First-principles data

trigonal cadmium(II) iodide (CdI₂) in P3̄m1, tellurium-on-iodine substitution (site 2 of 5), on 1 of 30 sublattice sites
functional: r2SCAN+D3(BJ)
calculated width of the largest electronic gap close to EF: 1.674 eV
calculated energy separation between the highest filled and lowest empty states: 0.386 eV
observed: undoped CdI2 (phase not stated): band gap 3.1 eV (bulk)

Lu2ZnO4 in C2/m, Cd substituting for Zn, 1 in 4
functional: r2SCAN
calculated width of the largest electronic gap close to EF: 2.822 eV
calculated energy separation between the highest filled and lowest empty states: 2.822 eV

orthorhombic Mg₂O₃V in Immm, neutral vanadium vacancy, 48 atoms/cell
functional: B3PW91
calculated width of the largest electronic gap close to EF: 2.393 eV
calculated energy separation between the highest filled and lowest empty states: 0.322 eV
total spin moment per cell: 1.004 μB
maximum site-projected spin moment: 2.572 μB

8H-SiC in P63mc
functional: LDA
calculated width of the largest electronic gap close to EF: 1.737 eV
calculated energy separation between the highest filled and lowest empty states: 1.737 eV
observed: band gap 2.86 eV (8H, indirect, exciton gap)

monoclinic AcBiNa₂Se₄ in P2/m, barium-on-actinium substitution, on 1 of 4 sublattice sites
functional: PBEsol
calculated width of the largest electronic gap close to EF: 1.370 eV
calculated energy separation between the highest filled and lowest empty states: 0.000 eV

orthorhombic Br₄FeNa₂ in Cmmm
functional: M06-SX
remark: doubtful: the run may have ended in a false, metastable or unconverged electronic or spin state
calculated width of the largest electronic gap close to EF: 4.152 eV
calculated energy separation between the highest filled and lowest empty states: 4.152 eV

monoclinic Al₃As₄In₄P₃ in Cm, mercury-on-aluminum substitution (site 2 of 3), on 1 of 9 sublattice sites
functional: HSE06
calculated width of the largest electronic gap close to EF: 1.285 eV
calculated energy separation between the highest filled and lowest empty states: 0.000 eV

ilmenite cadmium metastannate in R3̄, rhenium-on-cadmium substitution, on 1 of 8 sublattice sites
functional: r2SCAN+rVV10
remark: doubtful: the moment doesn't fit the electron count, so bands are partly filled on this k-mesh
calculated width of the largest electronic gap close to EF: 1.581 eV
calculated energy separation between the highest filled and lowest empty states: 0.000 eV
observed: undoped CdSnO3 (ilmenite, R-3): band gap 3.07 eV